DFT results

1. adsorbed CH$_3$ on the mixed Al/Ni-terminated (110) surface of NiAl with a CH$_3$ precoverage of 7.5 per nm², surface cell area 0.94 nm²: rev-vdW-DF2 (remark: this method missed its lab check on clean surfaces; the layer rearranges into a lower form than its reference) E$_{ad}$ (negative = bound) -1.81 eV, E$_{ads}$ − E$_{ads}$(clean surface), positive if weaker -0.13 eV
2. MoF6 adsorbed on Si-terminated tetragonal MoSi2(112) precovered with 7.3 F per nm², 1.24 nm² cell: RPBE//rev-vdW-DF2 (remark: the same calculation in rev-vdW-DF2 missed its lab check on clean surfaces; the surface itself rearranges; the layer rearranges into a higher form than its reference, and a lower one may exist; may include a further rebuilding of the surface) E$_{ad}$ (negative = bound) -0.07 eV
3. GaEt3 adsorbed on aminated monoclinic HfO2(001), with 3.8 bridging NH2 and 3.8 bridging OH per nm², molecular adsorbate, areal density 0.95 nm⁻²: ωB97M-V//r²SCAN+rVV10 (remark: not checked against measurements; the surface is metastable, as it has a lower form) energy of adsorption, negative when adsorption is favorable -1.36 eV
4. Ru(EtCp)2 adsorbed on Ru(0001) precovered with 7.5 CO per nm², 1.59 nm² cell: r²SCAN+rVV10//rev-vdW-DF2 (remark: the same calculation in rev-vdW-DF2 missed its lab check on clean surfaces) E$_{ad}$ (negative = bound) -2.22 eV, E$_{ads}$ − E$_{ads}$(clean surface), positive if weaker -0.39 eV
5. Rh(EtCp)(cod) adsorbed on Rh(211) precovered with 7.3 CO per nm², 1.78 nm² cell, cod: 1,5-cyclooctadiene: RPBE//rev-vdW-DF2 (remark: the same calculation in rev-vdW-DF2 missed its lab check on clean surfaces) E$_{ad}$ (negative = bound) 2.44 eV
6. SiH3N(CH3)2 adsorbed on Si-terminated CoSi2(111) precovered with 2.7 Me-amd per nm², 1.49 nm² cell, Me-amd: N,N'-dimethylacetamidinate: RPBE//rev-vdW-DF2 (remark: the same calculation in rev-vdW-DF2 missed its lab check on clean surfaces; an adsorbed state may be short-lived; the layer has a lower arrangement that the search missed) E$_{ad}$ (negative = bound) 0.42 eV
7. EtOH adsorbed on β-Si3N4(0001) with 6.0 Cl and 6.0 NH per nm², molecular adsorbate, areal density 0.67 nm⁻²: rev-vdW-DF2//r²SCAN+rVV10 (remark: not checked against measurements; at best metastable, as a reacted form is lower in r2SCAN+rVV10) energy of adsorption, negative when adsorption is favorable -0.24 eV
8. atomic I adsorbed on Si-terminated IrSi(011) (axes b < a < c) precovered with 2.5 CH2CHCH2 per nm², 1.57 nm² cell: optB88-vdW//rev-vdW-DF2 (remark: the same calculation in rev-vdW-DF2 missed its lab check on clean surfaces) E$_{ad}$ (negative = bound) -2.45 eV, E$_{ads}$ − E$_{ads}$(clean surface), positive if weaker 0.11 eV
9. H2O2 adsorbed on hydroxylated bixbyite In2O3(111), with 3.4 bridging OH per nm², coverage 0.56 per nm², intact: r²SCAN+rVV10 (remark: not checked against measurements) energy of adsorption, negative when adsorption is favorable -1.52 eV
10. AlH2(hfac) adsorbed on Al/Cu-terminated η2-CuAl(001) (axes b < c < a), hfac: hexafluoroacetylacetonate: rev-vdW-DF2 (remark: this method missed its lab check) E$_{ad}$ (negative = bound) -3.37 eV, formation energy w.r.t. Al(s) + H$_2$O(g) + CH$_4$(g) + HF(g) + H$_2$(g) 5.41 eV
11. NiCl$_2$ at Ni-terminated Ni$_2$Si(100) (δ phase, b < a < c axis convention) precovered by 7.6 CH$_3$ per nm², surface cell area 1.05 nm²: rev-vdW-DF2 (remark: this method missed its lab check on clean surfaces; the search may have missed a lower arrangement of the layer) E$_{ad}$ (negative = bound) -1.55 eV, E$_{ads}$ − E$_{ads}$(clean surface), positive if weaker 2.33 eV
12. Ir(hfac)(CO)2 adsorbed on Ir(211) precovered with 1.1 hfac per nm², 1.82 nm² cell, hfac: hexafluoroacetylacetonate: rev-vdW-DF2 (remark: this method missed its lab check on clean surfaces) E$_{ad}$ (negative = bound) -3.93 eV
13. MoO$_2$I$_2$ on Mo(321) with 16.2 preadsorbed B atoms per nm², surface cell area 1.11 nm²: optB88-vdW//rev-vdW-DF2 (remark: the same calculation in rev-vdW-DF2 missed its lab check on clean surfaces; it may split as it lands; the search may have missed a lower arrangement of the layer) E$_{ad}$ (negative = bound) -3.63 eV
14. AlH3(N(CH3)3) adsorbed on Al-terminated RuAl(100) precovered with 3.1 (Cp) per nm², surface cell area 1.61 nm²: optB88-vdW//rev-vdW-DF2 (remark: the same calculation in rev-vdW-DF2 missed its lab check on clean surfaces) E$_{ad}$ (negative = bound) -1.29 eV
15. pyridine adsorbed on bare zinc-blende ZnS(110), molecular adsorbate, areal density 0.82 nm⁻²: rev-vdW-DF2//r²SCAN+rVV10 (remark: the same calculation in r2SCAN+rVV10 missed its lab check) energy of adsorption, negative when adsorption is favorable -1.17 eV
16. WF6 adsorbed on fluorinated bixbyite Y2O3(111), with 9.3 F per nm², coverage 0.52 per nm², intact: r²SCAN+rVV10 (remark: not checked against measurements; one of several forms of this termination) energy of adsorption, negative when adsorption is favorable -2.46 eV
17. MeSH adsorbed on bare monoclinic ZrO2(-111), molecular adsorbate, areal density 0.75 nm⁻²: r²SCAN+rVV10 (remark: not checked against measurements; at best metastable, as a reacted form is lower in r2SCAN+rVV10) energy of adsorption, negative when adsorption is favorable -1.05 eV
18. W(NtBu)2(NMe2)2 adsorbed on 4H-SiC(0001), with one H on each top Si atom, molecular adsorbate, areal density 0.64 nm⁻²: HSE06-D3//r²SCAN+rVV10 (remark: not checked against measurements) energy of adsorption, negative when adsorption is favorable -0.86 eV
19. SiCl3OC(CH3)(CHC(CH3)(O)) adsorbed on Ni/Si-terminated NiSi(010) (axes b < a < c): rev-vdW-DF2 (remark: this method missed its lab check; a lower, chelated state may have been missed) E$_{ad}$ (negative = bound) -2.41 eV, formation energy against CH$_4$(g), H$_2$O(g), SiH$_4$(g), HCl(g) and H$_2$(g) 0.10 eV
20. CoCp2 adsorbed on bare wurtzite ZnO(10-10), molecular adsorbate, areal density 0.75 nm⁻²: RPBE-D3//r²SCAN+rVV10 (remark: not checked against measurements; the gap nearly closes, so it's sensitive to the cell and method) energy of adsorption, negative when adsorption is favorable -1.12 eV
21. AlH3(N(CH3)3) adsorbed on Al-terminated γ-TiAl(110) precovered with 8.8 Cl per nm², surface cell area 1.37 nm²: r²SCAN+rVV10//rev-vdW-DF2 (remark: the same calculation in rev-vdW-DF2 missed its lab check on clean surfaces; the surface itself rearranges; the layer rearranges into a lower form than its reference; an adsorbed state may be short-lived; it may split as it lands; the layer has a lower arrangement that the search missed; the search may have missed a lower arrangement of the layer; may include a further rebuilding of the surface; the layer is metastable; the slab's lower magnetic state isn't used) E$_{ad}$ (negative = bound) -2.19 eV
22. NF$_3$ on Ge(100)-(2×1) where every dimer carries one OH on one atom and one H on the other, the OH always on the same side of the row, molecular adsorbate, areal density 0.78 nm⁻²: HSE06-D3//r²SCAN+rVV10 (remark: not checked against measurements; at best metastable, as a reacted form is lower in r2SCAN+rVV10) energy of adsorption, negative when adsorption is favorable -0.14 eV
23. N$_2$H$_4$ adsorbate on a substrate-free WS$_2$ monolayer, molecular adsorbate, areal density 0.72 nm⁻²: HSE06-D3//r²SCAN+rVV10 (remark: not checked against measurements) energy of adsorption, negative when adsorption is favorable -0.32 eV
24. SiH$_2$Cl$_2$ adsorbed on Si-terminated tetragonal WSi$_2$(112) precovered with 9.6 CO per nm², surface cell area 1.24 nm²: r²SCAN+rVV10//rev-vdW-DF2 (remark: the same calculation in rev-vdW-DF2 missed its lab check on clean surfaces; the surface itself rearranges; the layer rearranges into a lower form than its reference; the layer has a lower arrangement that the search missed; the search may have missed a lower arrangement of the layer; may include a further rebuilding of the surface; the layer is metastable) E$_{ad}$ (negative = bound) -0.36 eV, E$_{ads}$ − E$_{ads}$(clean surface), positive if weaker 0.03 eV